DFT results

Sr2PtNSb in P4/mmm, neutral Sb vacancy, 30-atom cell
functional: r2SCAN
mean density of states in a window of roughly ±0.4 eV centred on E$_{F}$: 0.256 states/eV per atom

CuAgSrSi$_{2}$ in I-4m2
functional: r2SCAN
mean density of states in a window of roughly ±0.4 eV centred on E$_{F}$: 0.308 states/eV per atom